First-principles data

Hg2Zn3Se3Te2 in Cm; PET-OMAD-S (machine-learned potential); isotropic shear modulus μ (Hill approximation) 19.14 GPa; Hill Young's modulus E_H 51.05 GPa; Poisson's ratio (Voigt–Reuss–Hill average) 0.334; longitudinal acoustic velocity (polycrystalline average) 3.378 km/s; shear sound speed (polycrystalline) 1.687 km/s; Θ_D (elastic) 188.1 K
Mg2CdZnSe4 in P3m1; PET-OMAD-S (machine-learned potential); isotropic shear modulus μ (Hill approximation) 14.66 GPa; Hill Young's modulus E_H 40.04 GPa; elastic constant C11 69.41 GPa; elastic constant C12 41.98 GPa; elastic constant C13 34.43 GPa; elastic constant C33 86.26 GPa
TiCoAl in #194; EAM (force field) (remark: doubtful: it relaxed to a cell whose proportions differ from the given one's by over 8%); isotropic shear modulus μ (Hill approximation) 19.32 GPa; Hill Young's modulus E_H 54.15 GPa; elastic constant C11 124.8 GPa; elastic constant C12 91.83 GPa; elastic constant C13 43.87 GPa; elastic constant C33 220.6 GPa
Sn6SiGe7 in R3m; SevenNet-l3i5+D3(BJ) (machine-learned potential); isotropic shear modulus μ (Hill approximation) 15.77 GPa; Hill Young's modulus E_H 43.27 GPa; elastic constant C11 77.54 GPa; elastic constant C12 43.26 GPa; elastic constant C13 44.05 GPa; elastic constant C33 88.50 GPa
Ga4Ge2SeS in I-4; SevenNet-0 (machine-learned potential); isotropic shear modulus μ (Hill approximation) 10.73 GPa; Hill Young's modulus E_H 29.57 GPa; largest normal-mode wavenumber at the simulation cell's Brillouin-zone center 195.5 cm-1; alloy formation enthalpy from the I-42d parent compounds Ga2GeS and Ga2GeSe 0.283 meV/atom; Poisson's ratio (Voigt–Reuss–Hill average) 0.379; longitudinal acoustic velocity (polycrystalline average) 3.421 km/s
Pd2NiAu3Sn6 in #12; MACE-MPA-0 (machine-learned potential); isotropic shear modulus μ (Hill approximation) 25.63 GPa; Hill Young's modulus E_H 69.87 GPa; Poisson's ratio (Voigt–Reuss–Hill average) 0.363; longitudinal acoustic velocity (polycrystalline average) 3.437 km/s; shear sound speed (polycrystalline) 1.593 km/s; Θ_D (elastic) 191.9 K
ZrAuAl2 in #63; PET-OMat-S (machine-learned potential); isotropic shear modulus μ (Hill approximation) 51.64 GPa; Hill Young's modulus E_H 135.3 GPa; Poisson's ratio (Voigt–Reuss–Hill average) 0.309; longitudinal acoustic velocity (polycrystalline average) 4.874 km/s; shear sound speed (polycrystalline) 2.560 km/s; Θ_D (elastic) 325.1 K
RbSrSb in P4/nmm; DFT-PBEsol; isotropic shear modulus μ (Hill approximation) 7.12 GPa; Hill Young's modulus E_H 18.62 GPa; elastic constant C11 30.80 GPa; elastic constant C12 3.45 GPa; elastic constant C13 12.66 GPa; elastic constant C33 27.53 GPa
PtPdSi2 in #26; PET-MAD-S 1.6 (machine-learned potential); isotropic shear modulus μ (Hill approximation) 68.02 GPa; Hill Young's modulus E_H 178.8 GPa; Poisson's ratio (Voigt–Reuss–Hill average) 0.314; longitudinal acoustic velocity (polycrystalline average) 5.024 km/s; shear sound speed (polycrystalline) 2.616 km/s; Θ_D (elastic) 353.9 K
SrCaZnAs2 in #36; PET-MAD-S 1.6 (machine-learned potential); isotropic shear modulus μ (Hill approximation) 30.66 GPa; Hill Young's modulus E_H 75.39 GPa; Poisson's ratio (Voigt–Reuss–Hill average) 0.230; longitudinal acoustic velocity (polycrystalline average) 4.377 km/s; shear sound speed (polycrystalline) 2.593 km/s; Θ_D (elastic) 292.5 K
Ag2Zn2Sn in #127; PET-OMAD-S (machine-learned potential); isotropic shear modulus μ (Hill approximation) 19.42 GPa; Hill Young's modulus E_H 54.16 GPa; elastic constant C11 97.84 GPa; elastic constant C12 87.26 GPa; elastic constant C13 61.29 GPa; elastic constant C33 155.7 GPa
Ti8N3O2 in #12; MACE-MPA-0 (machine-learned potential); isotropic shear modulus μ (Hill approximation) 77.43 GPa; Hill Young's modulus E_H 202.3 GPa; Poisson's ratio (Voigt–Reuss–Hill average) 0.306; longitudinal acoustic velocity (polycrystalline average) 7.389 km/s; shear sound speed (polycrystalline) 3.905 km/s; Θ_D (elastic) 575.9 K
Li3AcBi2 in #164; DFT-PBEsol; isotropic shear modulus μ (Hill approximation) 26.52 GPa; Hill Young's modulus E_H 64.59 GPa; elastic constant C11 80.47 GPa; elastic constant C12 13.64 GPa; elastic constant C13 19.27 GPa; elastic constant C33 78.01 GPa
Na4BaAs2 in #166; PET-OMAD-S+D3(BJ) (machine-learned potential); isotropic shear modulus μ (Hill approximation) 20.21 GPa; Hill Young's modulus E_H 49.65 GPa; elastic constant C11 67.93 GPa; elastic constant C12 18.19 GPa; elastic constant C13 15.49 GPa; elastic constant C33 45.50 GPa
TaNb2Co9 in R-3m; MACE-MPA-0 (machine-learned potential); isotropic shear modulus μ (Hill approximation) 97.88 GPa; Hill Young's modulus E_H 257.5 GPa; elastic constant C11 389.3 GPa; elastic constant C12 180.9 GPa; elastic constant C13 143.8 GPa; elastic constant C33 378.3 GPa
Sc2Ni3Zn in #194; PET-OMat-S (machine-learned potential); isotropic shear modulus μ (Hill approximation) 46.14 GPa; Hill Young's modulus E_H 123.2 GPa; elastic constant C11 206.5 GPa; elastic constant C12 68.77 GPa; elastic constant C13 89.28 GPa; elastic constant C33 218.2 GPa